Calculated properties

Mo3Ti5 in Pmm2 / r2SCAN / ρ 6.69 g cm⁻³ / decomposition energy ΔEd (compound minus competing phases) 60 meV atom⁻¹ / E_coh 5.07 eV/atom / density of states at the Fermi energy 1.42 per eV per atom
MgSi2O5 in Pbcn / r2SCAN / ρ 2.80 g cm⁻³ / decomposition energy ΔEd (compound minus competing phases) 34 meV atom⁻¹ / E_coh 6.17 eV/atom
Be2PN3 in Cmc21 / r2SCAN+rVV10 / ρ 3.24 g cm⁻³ / E_coh 5.51 eV/atom
Br2Ge3I4 in P-3m1 / r2SCAN+D4 / ρ 4.78 g cm⁻³